Computed values

HfCp(NMe2)3 adsorbed on fluorinated wurtzite ZnO(10-10), with 11.9 F per nm², coverage 0.50 per nm², intact by HSE06-D3//r2SCAN+rVV10 (remark: not checked against measurements; the surface is metastable, as it has a lower form; a bond of the surface opens) -> adsorbate binding energy Eb (more negative = stronger binding) -2.41 eV
CpH on the Co/Si-terminated CoSi2(110) surface by optB88-vdW//rev-vdW-DF2 (remark: the same calculation in rev-vdW-DF2 missed its lab check) -> adsorption energy ΔE_ads (exothermic negative) -1.51 eV, formation energy w.r.t. CH4(g) + H2(g) 4.46 eV
CO adsorbed on the Rh (111) facet by RPBE//rev-vdW-DF2 (remark: the same calculation in rev-vdW-DF2 missed its lab check) -> adsorption energy ΔE_ads (exothermic negative) -1.58 eV, formation energy (gas-phase references: CH4, H2O, H2) 1.13 eV
OH adsorbed on hydroxylated monoclinic HfO2(-111), with 2.3 terminal OH, 2.3 bridging OH and 2.3 H2O per nm², coverage 0.76 per nm², intact by RPBE-D3//r2SCAN+rVV10 (remark: not checked against measurements) -> adsorbate binding energy Eb (more negative = stronger binding) -1.25 eV